{"formula": "Cl-covered Si(001)-2×1, strained by −1.5% in its plane", "case": "reaction SiH4(g) + Cl* → H* + SiH3Cl(g) (exchange with a surface group; the two bonds swap partners) at a surface Si atom, 2.29 nm² supercell", "xc": "transition-state theory on RPBE//r2SCAN+rVV10", "remark": "not checked against measurements", "log10(rate/s⁻¹) per free site from the gas at 1 Torr, 400 °C": -14.0, "log10(rate/s⁻¹) per free site from the gas at 1 Torr, 600 °C": -10.1, "log10(rate/s⁻¹) per free site from the gas at 1 Torr, 800 °C": -7.6, "log10(rate/s⁻¹) per free site from the gas at 1 Torr, 1000 °C": -5.8}
{"formula": "a-SiO2 with a surface Si-CH3 concentration of 4.1 × 10¹⁴ cm⁻²", "case": "etch step (*O)2Si(CH3)2 + HF(g) → (*O)2SiF(CH3) + CH4(g) (HF replacing CH3), fourfold-coordinated Si, initially 1.64/1.65 Å from its O neighbors and 1.84/1.85 Å from its C neighbors, 1.84 Å bond dissociates, 1.45 nm² simulation cell", "xc": "transition-state theory on HSE06-D3(BJ)//r2SCAN+rVV10 with a ωB97M-V cluster correction", "remark": "r2SCAN+rVV10 missed its lab check on barriers; may include the release of crowding strain; one patch of a glass that a learned potential made; one site of one small amorphous model", "log10(r/s⁻¹) for barrier crossing per vacant site from the gas at 1 Torr and 25 °C": -23.7, "log10(r/s⁻¹) for barrier crossing per vacant site from the gas at 1 Torr and 250 °C": -12.5, "log10(r/s⁻¹) for barrier crossing per vacant site from the gas at 1 Torr and 600 °C": -6.5, "log10(k/s⁻¹) for barrier crossing from the adsorbed state at 25 °C": -19.9, "log10(k/s⁻¹) for barrier crossing from the adsorbed state at 250 °C": -6.4, "log10(k/s⁻¹) for barrier crossing from the adsorbed state at 600 °C": 0.7}